Calculated properties

Ca<sub>2</sub>PtGe<sub>3</sub> (Fmmm, orthorhombic)
functional: r2SCAN
electrons per atom (filled shells, Pt 5d): 9.2
band centre from the Fermi level (filled shells, Pt 5d): -3.35 eV
electrons per atom (filled shells, Ge 4s): 1.5
band centre from the Fermi level (filled shells, Ge 4s): -8.85 eV
electrons per atom (filled shells, Ge 4p): 3.3
band centre from the Fermi level (filled shells, Ge 4p): -3.02 eV

Na<sub>2</sub>UO<sub>2</sub>Cl<sub>4</sub> (C2/m, monoclinic)
functional: r2SCAN+rVV10
electrons per atom (filled shells, Cl 3p): 5.5
band centre from the valence band top (filled shells, Cl 3p): -0.96 eV

Ba<sub>3</sub>BiO<sub>3</sub>Cl<sub>3</sub> (Pnma, orthorhombic)
functional: r2SCAN+rVV10
electrons per atom (filled shells, Ba 5p): 5.9
band centre from the valence band top (filled shells, Ba 5p): -10.54 eV
electrons per atom (filled shells, Bi 6s): 1.5
band centre from the valence band top (filled shells, Bi 6s): -7.56 eV
electrons per atom (filled shells, Bi 6p): 1.6
band centre from the valence band top (filled shells, Bi 6p): -2.22 eV

Mg<sub>6</sub>PdPt<sub>5</sub> (Cmmm, orthorhombic)
functional: r2SCAN
electrons per atom (filled shells, Pd 4d): 9.6
band centre from the Fermi level (filled shells, Pd 4d): -3.21 eV
electrons per atom (filled shells, Pt 5d): 9.4
band centre from the Fermi level (filled shells, Pt 5d): -3.31 eV

Ag<sub>5</sub>Te<sub>2</sub>Se<sub>2</sub> (C2/m, monoclinic)
functional: r2SCAN+rVV10
electrons per atom (filled shells, Se 4p): 4.8
band centre from the Fermi level (filled shells, Se 4p): -2.85 eV

ordered YGa<sub>0.75</sub>Al<sub>0.25</sub> (Pmm2, orthorhombic)
functional: r2SCAN
electrons per atom (filled shells, Y 4d): 1.9
band centre from the Fermi level (filled shells, Y 4d): -1.48 eV
electrons per atom (filled shells, Ga 4s): 1.1
band centre from the Fermi level (filled shells, Ga 4s): -6.19 eV
electrons per atom (filled shells, Ga 4p): 2.5
band centre from the Fermi level (filled shells, Ga 4p): -1.78 eV

CoAl<sub>6</sub>Ge<sub>2</sub> (P-62m, hexagonal)
functional: r2SCAN
electrons per atom (filled shells, Co 3d): 8.1
band centre from the Fermi level (filled shells, Co 3d): -2.21 eV
electrons per atom (filled shells, Al 3p): 1.9
band centre from the Fermi level (filled shells, Al 3p): -4.79 eV
electrons per atom (filled shells, Ge 4s): 1.3
band centre from the Fermi level (filled shells, Ge 4s): -8.83 eV

C13H10BrNO2 (P-1)
functional: r2SCAN+rVV10
electrons per atom (filled shells, N 2p): 3.5
band centre from the valence band top (filled shells, N 2p): -3.63 eV
electrons per atom (filled shells, Br 4p): 5.0
band centre from the valence band top (filled shells, Br 4p): -2.44 eV